First-principles data

the study of adsorption in HSE06+D4 (starting from r2SCAN's structures) run on Ga₂CdSiP₄(102) (space group I4̄2m), slab: large finished: hydrogen adsorption energy E_ads at the HSE06-D4 level = -0.22 eV